Crystal, System, Theory, Remark, Result
a-InGaZnO (In:Ga:Zn = 1:3:6), "O atom (bonded to 2 Ga and 1 Zn; 3.71 Å from the defect) at interstitial H (charge +1; as a hydroxyl; nearest metals Ga at 2.4 Å, Zn at 2.6 Å, Zn at 2.6 Å, Ga at 2.8 Å and Zn at 3.1 Å)", HSE06 on r²SCAN geometries, such values missed their lab check; a learned potential made the glass, nuclear quadrupole coupling constant C_Q of ¹⁷O 4.56 MHz
the fourth transition state in the aqueous cleavage of the Si-N bond of Si(NH2)2(OH)-NHSiH3 (a cluster model of silicon nitride) by HF2⁻, "1 further explicit water, etchant at 1 mol/L, associative path; at this point: Si-N breaks", B3LYP-D4/C-PCM, -, Si–N distance to the leaving group 2.373 angstrom; imag. freq. (abs. value) 159 cm-1
As3≡Ga• dangling bond near the HfO2/GaAs(110) interface, "1.0 Å into the GaAs from interface 1, the upper (110) face of GaAs against HfO2, total charge +1, reaction: Ga-H + H on an anion → bare Ga + H2", DFT-r2SCAN, one path at one site in one model; not checked against measurements, "E_saddle w.r.t. isolated dangling bond (q = 0) + H2(g) + hole at the GaAs VB edge -0.36 eV; energy of the final state with respect to the bare neutral dangling bond, a free H2 molecule and a hole at the GaAs valence band maximum -0.66 eV"
diamond-cubic germanium, "Nb on a lattice site (Nb_Ge), at the measured lattice, charge -1, spin 1, about Td symmetry, nucleus: Nb with 4 Ge at 2.53 Å, part of the defect and with the most spin", DD-PBE0 on HSE06 geometries, "transition-metal guests' couplings missed their lab check; much of the isotropic part may be the PAW potential's error; the PAW potential put a test molecule's isotropic part far off; the orbital term is left out, and may be large", ⁹³Nb isotropic hyperfine coupling constant -11.9 MHz
the reaction Rh(MeCp)* → Rh* + (MeCp)* on Rh(100), -, harmonic transition-state theory on r²SCAN+rVV10//rev-vdW-DF2, "the same calculation in rev-vdW-DF2 missed its lab check on barriers; a ligand is bound by another atom than usual; an adsorbate's ring lies on the surface, and has nearly left its metal", log10(kf/s⁻¹) at 200 °C 10.6; log10(kf/s⁻¹) at 300 °C 11.0; log10(kf/s⁻¹) at 400 °C 11.3
clean Ta(110), "C atom (bonded to H, N and C, and to Ta of the surface; C-N 1.40 Å, C-C 1.43 Å, C-surface Ta 2.27 Å) of intact adsorbed pyridine, adsorption density 0.81 nm⁻²", PBEsol ΔSCF on r²SCAN+rVV10 geometries, "its lab check passed, but had no case like this", "binding energy of the C 1s photoemission line (zero at the Fermi level, calibrated using one measured line) 285.27 eV"
TMG on clean Au(111), "coverage 0.86 per nm², reacted: split into GaC2H6 (on Au) and CH3 (on Au), 1 Ga-C bond opened", rev-vdW-DF2, the same calculation in r2SCAN+rVV10 missed its lab check; the real surface's reconstruction is left out; other products may be lower, "energy of reactive adsorption from the gas phase, negative for exothermic adsorption -0.67 eV"
"(OH + H)/Si(100)-(2×1) (one pair per dimer, all OH on one side of the row)", "surface Si atom (bonded to 3 Si, and to Si of the adsorbate; 1.6 Å below the adsorbate-free surface's top heavy atom) beside reacted SiF2 (turned into F2HOSi (with OH from the slab, on Si)), adsorption density 0.85 nm⁻²", PBEsol ΔSCF on r²SCAN+rVV10 geometries, "its lab check passed, but had no case like this; the surface is metastable, as it has a lower form; other products may be lower", "Si 2p3/2 BE (vs. E_vac of the adsorbate-free surface, one-point calibration to experiment) 103.83 eV; Si 2p3/2 CLS relative to the substrate component 0.12 eV"
a-InGaZnO (In:Ga:Zn = 1:3:2), "H atom (neighbours In at 1.80 Å (which has 4 O), Zn at 2.13 Å (4 O); nearest O at 2.49 and 2.62 Å) at an O vacancy with one H 2.4 Å away (charge 0; as H on metal; the missing O was bonded to 2 In, 1 Ga and 1 Zn; the metals nearest to the vacant site are In at 2.0 Å, In at 2.1 Å, Ga at 2.2 Å, Zn at 2.5 Å and Zn at 3.6 Å)", DFT-r2SCAN, not checked against measurements; a learned potential made the glass; this form is never the stable one in HSE06, ¹H isotropic hyperfine coupling constant 31.4 MHz; principal ¹H hyperfine coupling constant of least magnitude 28.5 MHz; ¹H A-tensor principal value (middle by absolute value) 29.2 MHz; largest-magnitude principal value of the ¹H hyperfine tensor 36.6 MHz
first transition state in the aqueous cleavage of the Si-O bond of Si(OH)3-OSn(OH)3 (a cluster model of a silicate of Sn) by OH⁻, "3 further explicit waters, etchant at 1 mol/L, associative path; at this point: Si-O forms and H transfer", B3LYP-D4/C-PCM, -, Si–O distance to the leaving group 1.727 angstrom; imag. freq. (abs. value) 554 cm-1; length of the forming Si–O bond 1.896 angstrom; angle θ between the incipient bond and the bond to the leaving group (LG) 83 degrees
N2O on Ru(0001) + 3.1 Me-amd/nm² precoverage, "1.59 nm² cell, Me-amd: N,N'-dimethylacetamidinate", optB88-vdW//rev-vdW-DF2, the same calculation in rev-vdW-DF2 missed its lab check on clean surfaces; an adsorbed state may be short-lived; the clean surface's cell may differ in width, ΔΔE_ads vs. clean surface (positive = weaker binding) 0.01 eV
rock salt magnesium oxide, "Li-Li pair (Li_Mg–Li_Mg), charge -1, spin 1/2, about C2v symmetry, nucleus: Mg with 6 O at 2.04 to 2.13 Å, 2.1 Å from the atom with the most spin, mean of 2 alike", DFT-HSE06, "HSE06, which gave the structure, may spread the hole too far; the sign means little, as η is near 1", CQ(²⁵Mg) 2.26 MHz; EFG asymmetry (Vxx − Vyy)/Vzz 0.98